{"compound": "third transition state in the aqueous oxidation of the Si-Si bond of Si(OH)-Si at a corner of a ten-atom cage cut from silicon and capped with H, as on a (111) face (a cluster model of silicon) by H2O2", "system": "3 further explicit waters, etchant at 1 mol/L, multistep oxidation; at this point: Si-O forms, Si-Si breaks, O-O breaks and 2 H transfers", "method": "ωB97M-V/SMD//B3LYP-D4", "Si-Si Wiberg bond order (bond to the leaving group)": 0.70, "intrinsic atomic orbital charge on the central Si [e]": 0.70, "intrinsic atomic orbital charge on the leaving Si [e]": 0.14}
{"compound": "the second intermediate in the aqueous cleavage of the Si-Si bond of SiH(NH2)2-SiH3 (a cluster model of silicon-rich nitride) by HF2⁻", "system": "3 further explicit waters, etchant at 1 mol/L, associative path; at this point: adduct", "method": "ωB97M-V/SMD//B3LYP-D4", "Si-Si Wiberg bond order (bond to the leaving group)": 0.79, "intrinsic atomic orbital charge on the central Si [e]": 1.30, "intrinsic atomic orbital charge on the leaving Si [e]": 0.16}
{"compound": "the first transition state in the aqueous cleavage of the Si-Si bond of SiH(OH)-Si on an edge of a ten-atom cage cut from silicon and capped with H, as on a (100) face (a cluster model of silicon) by HF", "system": "3 further explicit waters, etchant at 1 mol/L, associative path; at this point: Si-F forms and 2 H transfers", "method": "ωB97M-V/SMD//B3LYP-D4", "Si-Si Wiberg bond order (bond to the leaving group)": 0.90, "intrinsic atomic orbital charge on the central Si [e]": 0.92, "intrinsic atomic orbital charge on the leaving Si [e]": -0.03, "Si-F Wiberg bond order (forming bond)": 0.31}
{"compound": "the intermediate in the aqueous oxidation of the Si-Si bond of Si(OH)3-SiH3 (a cluster model of silicon) by HO2⁻", "system": "1 further explicit water, etchant at 1 mol/L, multistep oxidation; at this point: adduct", "method": "ωB97M-V/SMD//B3LYP-D4", "Si-Si Wiberg bond order (bond to the leaving group)": 0.81, "intrinsic atomic orbital charge on the central Si [e]": 1.54, "intrinsic atomic orbital charge on the leaving Si [e]": 0.25}